Simulation summary

r2SCAN+U+rVV10 run on RbMnSbCl6 [P312] finished: per-atom electron population of the occupied Rb(4p) states = 6.0, DOS-weighted average of E − E_VBM over occupied Rb 4p states = -9.28 eV, per-atom electron population of the occupied Mn(3d) states = 5.2, DOS-weighted average of E − E_VBM over occupied Mn 3d states = -2.77 eV, per-atom electron population of the occupied Sb(5s) states = 2.0, DOS-weighted average of E − E_VBM over occupied Sb 5s states = -6.91 eV
HSE06 run on Ca₂CeHfP₄ [#10] finished: calculated band gap Eg = 0.4 eV
r2SCAN run on NiRh₂Sn₆ [#14] finished: volume per atom = 20 Å³ per atom
r2SCAN run on Ti₂MnPtSb₂ [#160] finished: per-atom electron population of the occupied Sb(5s) states = 1.6, occupied Sb 5s band center relative to the Fermi level = -10.42 eV, per-atom electron population of the occupied Sb(5p) states = 3.8, occupied Sb 5p band center relative to the Fermi level = -3.83 eV
r2SCAN+rVV10 run on Rb₃La₂PrTe₆ [#12] finished: electron effective mass me* along the b direction = 0.51 m0, electron effective mass along a = 0.52 m0, conduction-band effective mass normal to the (001) plane = 0.70 m0
r2SCAN run on CaCuZnGa2 [I-4m2] finished: modulus of rigidity = 28.1 GPa, elastic modulus = 74.7 GPa, transverse contraction ratio = 0.33, theoretical density = 5.64 g/cm3, inverse volume compressibility = 71.7 GPa, A^U = 0.40
HSE06 run on K₂NaNpSe₄ [#10] finished: calculated band gap Eg = 0.9 eV
r2SCAN+U run on Li₃Cu₃MnO₈ [#166] finished: volume per atom = 9 Å³ per atom
r2SCAN run on Pa₂Fe₂Ge₂C [#12] finished: E_form = -0.4 eV atom⁻¹
r2SCAN run on LaY₁₁ [#191] finished: lanthanum 5d density of states at the Fermi energy per eV per lanthanum atom = 0.92, lanthanum 4f density of states at the Fermi energy per eV per lanthanum atom = 0.13, yttrium 4d density of states at the Fermi energy per eV per yttrium atom = 0.95
r2SCAN run on Mg9InBi2 [P4/mmm] finished: E_form = -0.1 eV atom⁻¹
r2SCAN+U run on RbTiF₄ [#63] finished: density of states effective mass for electrons = 30 m0, effective density of states at the conduction band edge at 300 K = 4.2e+21 cm^-3, gap to the next-higher conduction band in the same spin channel = 0.00 eV, effective mass of holes = 14 m0, mdh* = 15 m0, 300 K effective density of valence-band states NV = 1.5e+21 cm^-3